Computed values

DFT (LDA) run on Sc-doped wurtzite GaN with Sc on 41.7% of cation sites, confined to alternate (0001) planes, fully relaxed Ga28Sc20N48 supercell, single-domain (remark: not checked against measurements) finished: elastic constant C11 = 281 GPa, elastic constant C12 = 132 GPa, elastic constant C13 = 127 GPa, elastic constant C33 = 231 GPa, elastic constant C44 = 59 GPa
DFT-PBEsol run on Ca/Hf co-substituted wurtzite AlN with cation-site fractions of 16.7% Ca and 16.7% Hf, (0001)-oriented film at +1% biaxial strain, single Al32Ca8Hf8N48 special quasirandom structure, monodomain (remark: not checked against measurements) finished: elastic constant C11 = 251 GPa, elastic constant C12 = 123 GPa, elastic constant C13 = 111 GPa, elastic constant C33 = 186 GPa, elastic constant C44 = 83 GPa
DFT-HSE06 run on wurtzite AlN with La on 8.33% of the cation sites, with the dopants filling whole columns along c, stress-free, Al44La4N48 cell, single domain (remark: not checked against measurements) finished: elastic constant C11 = 344 GPa, elastic constant C12 = 137 GPa, elastic constant C13 = 99 GPa, elastic constant C33 = 388 GPa, elastic constant C44 = 98 GPa
DFT-HSE06 run on polar orthorhombic (Pca21) ZrO2 with La on 6.25% of the cation sites, Al on 6.25% of the cation sites and compensating vacancies on 3.12% of the O sites, stress-free, one quasi-random Zr28La2Al2O62 cell, single domain, axis 1 the long one and 3 along the polarization as counted from fluorite (remark: not checked against measurements; the polar phase is strongly distorted) finished: elastic constant C11 = 266 GPa, elastic constant C22 = 335 GPa, elastic constant C33 = 372 GPa, elastic constant C23 = 122 GPa, elastic constant C13 = 93 GPa, elastic constant C12 = 107 GPa
r2SCAN+rVV10 run on boron-doped wurtzite AlN (16.7% of cation sites) with dopants filling consecutive basal planes in turn, fully relaxed Al40B8N48 supercell, single-domain (remark: not checked against measurements) finished: elastic constant C11 = 375 GPa, elastic constant C12 = 126 GPa, elastic constant C13 = 112 GPa, elastic constant C33 = 399 GPa, elastic constant C44 = 120 GPa
DFT-r2SCAN run on Pca2₁ Hf0.5Zr0.5O2 with 6.25% Sc on cation sites, compensated by vacancies on 1.56% of O sites, (111)-oriented film, ε = -2% (biaxial), one Hf15Zr15Sc2O63 special quasirandom structure, monodomain, x1 along the long cell axis, x3 along P referenced to fluorite (remark: not checked against measurements) finished: elastic constant C11 = 408 GPa, elastic constant C22 = 408 GPa, elastic constant C33 = 406 GPa, elastic constant C23 = 141 GPa, elastic constant C13 = 133 GPa, elastic constant C12 = 172 GPa
r2SCAN+rVV10 run on In-doped wurtzite Al0.67Sc0.33N with In on 4.17% of cation sites, unstressed single-domain crystal, disorder represented by a single Al30Sc16In2N48 quasirandom cell (remark: not checked against measurements) finished: elastic constant C11 = 305 GPa, elastic constant C12 = 150 GPa, elastic constant C13 = 133 GPa, elastic constant C33 = 206 GPa, elastic constant C44 = 99 GPa
DFT-PBEsol run on wurtzite Al0.75Sc0.25N with Mg on 12.5% of the cation sites and compensating vacancies on 4.17% of the N sites, stress-free, one quasi-random Al30Sc12Mg6N46 cell, single domain (remark: not checked against measurements) finished: elastic constant C11 = 253 GPa, elastic constant C12 = 131 GPa, elastic constant C13 = 112 GPa, elastic constant C33 = 161 GPa, elastic constant C44 = 83 GPa
r2SCAN+rVV10 run on Pca2₁ HfO2 with 6.25% In on cation sites, compensated by vacancies on 1.56% of O sites, (111)-oriented film, ε = +2% (biaxial), one Hf30In2O63 special quasirandom structure, monodomain, x1 along the long cell axis, x3 along P referenced to fluorite (remark: not checked against measurements) finished: elastic constant C11 = 311 GPa, elastic constant C22 = 382 GPa, elastic constant C33 = 386 GPa, elastic constant C23 = 118 GPa, elastic constant C13 = 86 GPa, elastic constant C12 = 114 GPa
DFT-r2SCAN run on w-AlN with 6.25% Zr and 2.08% compensating vacancies on the cation sublattice, (0001)-oriented film at +2% biaxial strain, single Al44Zr3N48 special quasirandom structure, monodomain (remark: not checked against measurements) finished: elastic constant C11 = 337 GPa, elastic constant C12 = 115 GPa, elastic constant C13 = 108 GPa, elastic constant C33 = 267 GPa, elastic constant C44 = 122 GPa
DFT-HSE06 run on La-doped wurtzite Ga0.75Sc0.25N with La on 16.7% of cation sites, unstressed single-domain crystal, disorder represented by a single Ga28Sc12La8N48 quasirandom cell (remark: not checked against measurements) finished: elastic constant C11 = 215 GPa, elastic constant C12 = 120 GPa, elastic constant C13 = 110 GPa, elastic constant C33 = 210 GPa, elastic constant C44 = 60 GPa
DFT (LDA) run on polar orthorhombic ZrO2 (space group Pca2_1) with 3.12% of the cations replaced by Al and 1.56% of the anions replaced by F, σ = 0, Zr31AlO63F SQS (one configuration), monodomain, direction 1 = longest axis, direction 3 = +P defined from the fluorite structure (remark: not checked against measurements) finished: elastic constant C11 = 382 GPa, elastic constant C22 = 387 GPa, elastic constant C33 = 374 GPa, elastic constant C23 = 132 GPa, elastic constant C13 = 121 GPa, elastic constant C12 = 155 GPa
DFT-r2SCAN run on Al:HfO2 (polar Pca2_1, 12.5% cation substitution, adjacent cation planes ⊥ a filled in sequence, compensating vacancies on 3.12% of O sites), no applied stress, Hf28Al4O62 model cell, single-domain crystal, axis convention: 1 the longest axis, 3 parallel to P on the fluorite-referenced branch (remark: not checked against measurements; the polar phase is strongly distorted) finished: elastic constant C11 = 234 GPa, elastic constant C22 = 365 GPa, elastic constant C33 = 359 GPa, elastic constant C23 = 117 GPa, elastic constant C13 = 54 GPa, elastic constant C12 = 97 GPa
DFT-PBEsol run on Gd-doped wurtzite AlN with Gd on 16.7% of cation sites, (0001)-oriented film at +1% biaxial strain, single Al40Gd8N48 special quasirandom structure, monodomain (remark: not checked against measurements) finished: elastic constant C11 = 283 GPa, elastic constant C12 = 123 GPa, elastic constant C13 = 111 GPa, elastic constant C33 = 259 GPa, elastic constant C44 = 90 GPa
r2SCAN+rVV10 run on w-Al0.67Sc0.33N with 18.8% Ge and 6.25% compensating vacancies on the cation sublattice, unstressed single-domain crystal, disorder represented by a single Al20Sc16Ge9N48 quasirandom cell (remark: not checked against measurements) finished: elastic constant C11 = 268 GPa, elastic constant C12 = 132 GPa, elastic constant C13 = 111 GPa, elastic constant C33 = 196 GPa, elastic constant C44 = 93 GPa
DFT-r2SCAN run on Ga-doped wurtzite Al0.75Sc0.25N with Ga on 8.33% of cation sites, (0001)-oriented film at +3% biaxial strain, single Al32Sc12Ga4N48 special quasirandom structure, monodomain (remark: not checked against measurements) finished: elastic constant C11 = 293 GPa, elastic constant C12 = 117 GPa, elastic constant C13 = 119 GPa, elastic constant C33 = 188 GPa, elastic constant C44 = 119 GPa